TeSe(110) surface in I4/mmm (TeSe-terminated, with TeSe beneath) was studied in r²SCAN+rVV10, where its E_vac − EF equals 4.85 eV.
La₂RhAl₃(0001) surface in P6₃/mmc (Rh-terminated, with La beneath) was studied in r²SCAN, where its E_vac − EF equals 2.45 eV.
V₃S₄(100) surface in C2/m (S-terminated, with V beneath) was studied in r²SCAN, where its E_vac − EF equals 5.89 eV.
The (001) surface of β-WB in Cmcm (ending in WB over WB) was studied in r²SCAN, where its E_vac − EF equals 4.50 eV.
Within r²SCAN, beta-Nb₂C(101̄0) surface in P3̄1m (terminated by half a plane of Nb₂C, with Nb₂C beneath) is found to have an E_vac − EF of 3.28 eV.
Within r²SCAN, the (001) surface of Zr2Sn in Pnma (ending in Zr over Sn) is found to have an E_vac − EF of 3.25 eV.
Ba₄SrCa₄(100) surface in I4/mmm (Ba₂Sr-terminated, with 2 Ca beneath) was studied in r²SCAN, where its E_vac − EF equals 2.41 eV.
Within r²SCAN+rVV10, CrTi₂S₆(401̄) surface in C2/m (S-terminated, with Cr beneath) is found to have an E_vac − EF of 6.11 eV.
Within r²SCAN, HfRhCu₂(112) surface in I4/mmm (HfRhCu₂-terminated, with HfRhCu₂ beneath) is found to have an E_vac − EF of 4.55 eV.
BaFe₂P₂(001) surface in I4/mmm (terminated by half a plane of Ba, with P beneath) was studied in r²SCAN, where its E_vac − EF equals 1.51 eV.
Within r²SCAN, Mn₃AlC(110) surface in Pm3̄m (terminated by half a plane of Mn, with MnAlC beneath) is found to have an E_vac − EF of 3.72 eV.
Tm₂NiSn₆(110) surface in Cmmm (Sn-terminated, with Tm beneath) was studied in r²SCAN, where its E_vac − EF equals 4.13 eV.
The (10-11) surface of Nb4SnC2P in P-6m2 (ending in P over Nb and C) was studied in r²SCAN, where its E_vac − EF equals 4.34 eV.
Within r²SCAN, Mg₃Au₂Sn(100) surface in P4/mmm (terminated by 3 Mg, with Au₂Sn beneath) is found to have an E_vac − EF of 3.20 eV.
Within r²SCAN, Hf₈C₅N₃(0001) surface in R3̄m (terminated by 2 N (out of CN₃), with 4 Hf beneath) is found to have an E_vac − EF of 5.06 eV.
Y₄PtGa₃(101) surface in Imm2 (Y-terminated, with Ga, Y and Ga beneath) was studied in r²SCAN, where its E_vac − EF equals 2.91 eV.